Simulation summary

Within r2SCAN+D3(BJ), Hf substituting for Mg (HfMg) (11-fold site) in β′-Mg9Si5 (substitution level 1/18) is found to have a DOS near EF (about ±0.4 eV) of 0.234 states/eV per atom.
Within GGA-PBEsol, As substituting for Se (AsSe) (3-fold site) in Ti4MnSe8 (#166) (substitution level 1/16) is found to have a DOS near EF (about ±0.4 eV) of 0.507 states/eV per atom, a spin polarisation in the vicinity of the Fermi level of 0.33 %, a M_tot per cell of 8.792 μ_B and a maximum local spin moment of 4.005 μ_B.